First-principles data

PBEsol gives monoclinic Ti<sub>5</sub>Mo<sub>3</sub>C<sub>2</sub>N<sub>2</sub> (space group C2, monoclinic) a computed band gap E<sub>g</sub> of 0.00 eV.